First-principles data

TiBrCl in #129, (1 0 0) face, thickness t = 6.6 Å / LDA / surface formation energy: 0.40 J/m²
NiCo₂Si₆ in #164, (10-10) face, thickness t = 13.2 Å / PBE / surface formation energy: 1.82 J/m²
Ga₂InAs₃ in #44, (0 1 0) face, thickness t = 18.3 Å / PBE+D3 (remark: doubtful: it includes the strain energy of another functional's geometry) / surface formation energy: 0.75 J/m²
WSiGe in #153, (0001) face, thickness t = 4.5 Å / PBEsol / surface formation energy: 1.98 J/m²
ZnBeSe₂ in #122, (1 1 0) face, thickness t = 9.7 Å / PBEsol+D3(BJ) (remark: doubtful: it includes the strain energy of another functional's geometry) / surface formation energy: 0.88 J/m²
NbS in P-6m2, (11-20) surface, 9.8 Å film / WC (remark: doubtful: it includes the strain energy of another functional's geometry) / surface formation energy: 1.49 J/m²
Mg2Zn in P-62m, (10-10) surface, 4.6 Å film / WC (remark: doubtful: it includes the strain energy of another functional's geometry) / surface formation energy: 1.04 J/m²
ordered Zr₀.₅Ti₀.₅O₂ in #51, (1 0 0) face, thickness t = 9.7 Å / rigid-ion Morse (force field) / surface formation energy: 1.70 J/m²
ordered ZnSe₀.₅Te₀.₅ in #156, (11-20) face, thickness t = 6.3 Å / PET-OMat-S (machine-learned potential) / surface formation energy: 0.21 J/m²
BiPb in #225, (0 0 1) face, thickness t = 6.4 Å / RPBE (remark: doubtful: it includes the strain energy of another functional's geometry) / surface formation energy: -0.01 J/m²
MoNbN₂ in #187, (11-20) face, thickness t = 4.3 Å / PBE (remark: doubtful: it includes the strain energy of another functional's geometry) / surface formation energy: 2.50 J/m²
AlNiPtAs in #31, (1 0 0) face, thickness t = 3.7 Å / PET-OMat-S (machine-learned potential) / surface formation energy: 0.95 J/m²
Mo₂W in #69, (1 0 0) face, thickness t = 4.7 Å / MACE-MPA-0 (machine-learned potential) / surface formation energy: 3.52 J/m²
CoB in #62, (0 0 1) face, thickness t = 7.8 Å / PBE (remark: doubtful: it includes the strain energy of another functional's geometry) / surface formation energy: 3.12 J/m²
fcc Au, (0 0 1) face, thickness t = 4.1 Å / EAM (force field) / surface formation energy: 0.88 J/m²; vs experimental value: Au (fcc, Fm-3m): mean surface energy = 1.4 J/m² (solid surface tension)
Cr₃GeN in #113, (1 0 0) face, thickness t = 5.3 Å / PBE (remark: doubtful) / surface formation energy: 1.77 J/m²
HgCd₂Mg₂S₅ in #160, (11-20) face, thickness t = 8.2 Å / PET-MAD-S 1.6 (machine-learned potential) / surface formation energy: 0.48 J/m²
Fe₂MoB₄ in #71, (0 0 1) face, thickness t = 18.8 Å / optB86b-vdW (remark: doubtful: it includes the strain energy of another functional's geometry) / surface formation energy: 2.83 J/m²
tetragonal Ni₂BaAs₂, (1 0 1) face, thickness t = 11.5 Å / PBEsol / surface formation energy: 0.79 J/m²
Cu₂Y in #74, (1 0 0) face, thickness t = 6.4 Å / r2SCAN / surface formation energy: 1.45 J/m²
Al₃NiPt in #156, (11-20) face, thickness t = 8.3 Å / LDA (remark: doubtful: it includes the strain energy of another functional's geometry) / surface formation energy: 1.77 J/m²
PbLi2Sn in Fm-3m, (110) surface, 9.9 Å film / PBEsol / surface formation energy: 0.53 J/m²
wurtzite BeTe, (11-20) face, thickness t = 8.0 Å / PBEsol (remark: doubtful: it includes the strain energy of another functional's geometry) / surface formation energy: 0.47 J/m²
MoNb in #65, (1 0 0) face, thickness t = 8.1 Å / PET-OMAD-S (machine-learned potential) / surface formation energy: 3.11 J/m²